Crystal, Symmetry, Theory, Remark, ΔE_mix vs. Imma Ca3SiO and Imma Ca3SiS [meV per atom]
Ca6Si2SO, C2/m, r2SCAN+rVV10, doubtful: it includes the strain energy of another functional's geometry, 38.02